DFT results

Compound  Space group  Case  measured  Functional  Remark  Energy of formation [eV per atom]
AuGa₂  No. 164  -  -  AM05  -  -0.1
CdZn3O4  P3m1  -  -  AM05  -  -1.4
Al4Te2SeS  P3m1  -  -  PET-MAD-S 1.6+D3(BJ) (machine-learned potential)  -  -0.6
InN₃ScY  No. 44  -  -  DFT-LDA  doubtful: it includes the strain energy of another functional's geometry  -1.4
ordered Hf₀.₅Zr₀.₅MoSi  No. 26  -  -  DFT (PBEsol)  -  -0.8
B₄C₄LuY  No. 83  -  -  r2SCAN meta-GGA  -  -0.6
FeCoNiPt  P4/mmm  -  -  MACE-MPA-0 (machine-learned potential)  -  -0.1
TiVO4  I-4m2  -  -  r2SCAN meta-GGA  doubtful: it includes the strain energy of another functional's geometry  -3.0
GeSi2N4  P21/m  -  -  PET-MAD-S 1.6 (machine-learned potential)  -  -0.9
ordered AlSb₀.₂₅P₀.₇₅  No. 215  -  -  DFT (PBEsol)  -  -0.4
BaF₂O₂Zr  No. 160  -  -  DFT (PBEsol)  doubtful: it includes the strain energy of another functional's geometry  -3.4
HfN₂Nb  No. 141  -  -  PET-OMAD-S (machine-learned potential)  -  -1.6
O₉Pb₃Ti₂Zr  No. 164  -  -  DFT (PBE)  -  -2.4
Al3P2As  P3m1  -  -  DFT-LDA  -  -0.6
cadmium metastannate  No. 62  -  -  SCAN  doubtful: it includes the strain energy of another functional's geometry  -1.7
Mo₂N₆WZr₃  No. 156  -  -  DFT (PBE)  doubtful: it includes the strain energy of another functional's geometry  -0.8
NiPdPtRu  No. 47  -  -  DFT (PBEsol)  -  0.1
zirconium diselenide  No. 141  -  -  DFT-LDA  doubtful: it includes the strain energy of another functional's geometry  -1.2
LaSi₂Zn₂  No. 44  -  -  DFT (PBE)  -  -0.4
Co₃Cu₃Fe₂  No. 99  -  -  DFT (PBEsol)  -  0.1
SiS2  P6222  -  SiS2 (Ibam): formation enthalpy -250.6 kJ/mol (298 K)  DFT (PBE)  -  -0.4
GeBi2Sb2Te7  P3m1  -  -  r2SCAN meta-GGA  doubtful: it includes the strain energy of another functional's geometry  -0.2
ZrSiO4  I-4m2  -  ZrSiO4 (zircon, I41/amd): formation enthalpy -2035.5 kJ/mol (298 K, drop solution calorimetry)  DFT (PBEsol)  -  -3.0
CsLaO₇P₂  No. 123  -  -  DFT (PBEsol)  doubtful: it includes the strain energy of another functional's geometry  -2.2
Al₂CaHfO₆  No. 155  -  -  DFT-LDA  -  -3.5
Fe₂Sc₆Sn  No. 71  -  -  DFT (PBE)  -  -0.3
AlAsNP  No. 160  -  -  DFT (PBE)  -  0.0
ordered SrHf₀.₅Ti₀.₅O₃  No. 123  -  -  DFT (PBEsol)  -  -3.4
Zr2S2SeTe  -  sheet  -  DFT (PBE)  -  -1.2
TaNbCN  Pmm2  -  -  DFT (PBEsol)  -  -0.8
BrNi₂P  No. 187  -  -  SevenNet-0 (machine-learned potential)  -  -0.2
ordered Ge₀.₅Sn₀.₅S₀.₅Te₀.₂₅Se₀.₂₅  No. 25  -  -  DFT (PBE)  -  -0.2